First-principles data

Within DFT-r2SCAN, S substituting for Co at the Σ3 (112)[1-10] symmetric tilt grain boundary in fluorite CoSi2 (2.89 solute atoms per nm²) is found to have a shortest S-Co distance of 2.24 Å, a shortest S-Si distance of 2.36 Å, a Bader charge of the S solute of -1.34 e and an expansion normal to the boundary, relative to the clean one of 0.12 Å.